DFT results

Compound & Space group & Case & Method & Remark & Result \\
\hline
Nb$_{3}$Si$_{2}$ & P4/mbm & - & rSCAN & doubtful: the average over energy may be far from the value at the Fermi level itself, and can even change the other way & N(E) within ~0.4 eV of E$_{F}$ 0.541 states/eV per atom \\
HfZr$_{2}$NbS$_{8}$ & C2/m & ultrathin sheet, thickness of 2 layers & rev-vdW-DF2 & - & N(E) within ~0.2 eV of E$_{F}$ 0.329 states/eV per atom \\
ordered Zr$_{0.5}$Ti$_{0.5}$AsTe & Imm2 & - & SevenNet-l3i5 (machine-learned potential) & - & bulk modulus B$_{0}$ 72 GPa \\
orthorhombic Mo3 Re1 S4 Se4 & Pmm2, orthorhombic & Se$_\text{Mo}$ (q = 0) (site 3 of 3), 24-atom cell, from the pure elements & rVV10 & - & formation energy 5.32 eV \\
LaNi$_{3}$GaB & P-31m & neutral Ga$_\text{B}$ center, 36-atom supercell, elemental reference states & DFT-PBEsol & - & formation energy 1.29 eV \\
Ir$_{2}$O$_{2}$F$_{3}$ & C2/c & - & DFT (LDA) & - & calculated electronic band gap 0.00 eV \\
ordered W$_{0.5}$Mo$_{0.5}$STe & - & neutral V$_\text{W}$ center in a sheet, calculated in a cell of 36 atoms & DFT (LDA) & doubtful & calculated widest gap in the density of states around E$_{F}$ 0.316 eV \\
Tl2Cu2HfS4 & C2/m & (010) surface, 7.4 Å film & DFT (LDA) & - & ionization potential 5.25 eV \\
Sb$_{3}$AsS$_{6}$ & P2$_{1}$/m & ultrathin sheet, thickness of 2 layers & v2-sregTM & - & ionization potential 5.37 eV \\
Al4HfZr2C6 & R-3m & - & optPBE-vdW & doubtful & N(E) within ~0.4 eV of E$_{F}$ 0.139 states/eV per atom \\
SnGe$_{5}$ & P-4m2 & P$_\text{Ge}$ center (site 3 of 6), site fraction 1/20 & r²SCAN+rVV10 & - & N(E) within ~0.4 eV of E$_{F}$ 0.152 states/eV per atom \\
Y$_{6}$In$_{2}$N(111) surface & Fm-3m & film thickness 22.1 Å & r²SCAN+D3(BJ)-ATM & - & N(E) within ~0.2 eV of E$_{F}$ 0.881 states/eV per atom \\